Within MACE-MPA-0+D3(BJ) (machine-learned potential), BaCaO2 (P63/mmc) is found to have a c<sub>44</sub> of 48.83 GPa, a VRH Poisson's ratio of 0.261, a polycrystalline longitudinal sound velocity of 5.459 km s⁻¹, a S-wave velocity of the polycrystalline material of 3.105 km s⁻¹ and a Debye temperature derived from elastic moduli of 398.4 K.
Li2InGaTe4 (I-4) was studied in r2SCAN, where its lattice constant a equals 6.432 Å, its lattice parameter c equals 12.27 Å, its mass density equals 4.639 g/cc and its average nearest-neighbor distance equals 2.688 Å.
Within PET-OMat-S (machine-learned potential), Zr2FeIn (P4/mmm) is found to have a frequency of the lowest Γ-point optical mode (negative values denote imaginary frequencies) of 91.46 cm-1.
Within AFQMC, orthorhombic LiZnP (Cmc2<sub>1</sub>) is found to have an atomization energy per atom of 2.716 eV atom⁻¹.
Within HSE06, LuP2O4Cl (P4/mmm, #123) is found to have an average volume per atom of 13 Å³/atom.
Within PBEsol, monoclinic CsKAuP (P2<sub>1</sub>/m) is found to have a B<sub>0</sub> of 22 GPa.
tetragonal TiCu<sub>2</sub>Sn (P4/mmm) (constrained to the TiCu<sub>2</sub>Ge lattice) was studied in OFR2, where its DOS within ~0.2 eV of E<sub>F</sub> equals 0.633 states/eV per atom and its average v<sub>F</sub> equals 3.459 10⁵ m/s.
Within r2SCAN, Sc9NiPd2 (Immm) is found to have a DOS within ~0.4 eV of E<sub>F</sub> of 0.971 states/eV per atom, a max. Γ phonon freq. (computed cell) of 245.7 cm-1 and an excess enthalpy over a mechanical mixture of Immm Sc<sub>3</sub>Ni and Immm Sc<sub>3</sub>Pd of 4.328 meV/atom.
tetragonal ordered Cd<sub>0.75</sub>Zn<sub>0.25</sub>Pt (I4/mmm) was studied in r2SCAN+SOC, where its formation energy from the elements equals -0.4 eV atom⁻¹.
Within SevenNet-0 (machine-learned potential), tetragonal NbRh<sub>3</sub>Al<sub>2</sub> (P4/mmm) is found to have a frequency of the lowest Γ-point optical mode (negative values denote imaginary frequencies) of 76.53 cm-1.
La3Ge (Pm-3m) was studied in PET-MAD-S 1.6 (machine-learned potential) (remark: without LO-TO splitting), where its highest-frequency Γ mode without LO–TO splitting equals 99 cm-1.
tetragonal Rh<sub>4</sub>NiAu (P4/mmm) was studied in PBEsol, where its formation energy from the elements equals 0.1 eV atom⁻¹.